Computed values

## a bilayer of GaSe-type In2SSe (S-In-In-Se from the bottom) in AbbA BaaB stacking, sites lettered from the bottom, anions in capitals
optB86b-vdW results
remark: not checked against measurements; sensitive to the choice of valence shells
interlayer spacing between the facing atomic planes: 3.031 Å